Calculated properties

[DFT (r2SCAN)] platinum manganese on an a-Al2O3 substrate (remark: a learned potential made the glass; this method failed a lab check: effective work function on HfO₂): effective work function = 4.83 eV
[DFT (r2SCAN)] Al3Hf on amorphous HfO2 (remark: a learned potential made the glass; this method failed a lab check: effective work function on HfO₂): effective work function = 3.52 eV
[DFT (r2SCAN)] rhodium on an a-SiO2 substrate (remark: a learned potential made the glass): effective work function = 4.85 eV, electrode work function (WF) after interface cleavage = 4.78 eV, W_sep (unrelaxed) = 0.756 J m-2
[DFT (r2SCAN)] Ba3Ti on amorphous HfO2 (remark: a learned potential made the glass; this method failed a lab check: effective work function on HfO₂): effective work function = 3.26 eV
[DFT (r2SCAN)] Zr3Y on an a-HfO2 substrate (remark: a learned potential made the glass; this method failed a lab check: effective work function on HfO₂): effective work function = 3.38 eV
[DFT (r2SCAN)] CrY on an a-Al2O3 substrate (remark: a learned potential made the glass; this method failed a lab check: effective work function on HfO₂): effective work function = 3.40 eV
[DFT (r2SCAN)] Cu3Tc on amorphous ZrO2 (remark: a learned potential made the glass; this method failed a lab check: effective work function on HfO₂): effective work function = 4.10 eV
[DFT (r2SCAN)] AlMg on an a-SiO2 substrate (remark: a learned potential made the glass): effective work function = 3.56 eV, electrode work function (WF) after interface cleavage = 3.55 eV, W_sep (unrelaxed) = 0.993 J m-2